Calculations on W_i in c-boron nitride (neutral) with r²SCAN yield a shortest W–N interatomic distance of 2.06 Å, a bond-stretching force constant k between W and its nearest N neighbor of 19.5 eV/Å², a 2nd to 3rd shortest W–N interatomic distance of 2.06 Å, a k_stretch(W–N) for the 2nd–3rd closest N atoms to W of 18.0 eV/Å², a d(W–N) for the 4th–6th nearest N atoms of 2.08 Å and a W–N stretching force constant for the 4th to 6th nearest N atoms of 18.2 eV/Å².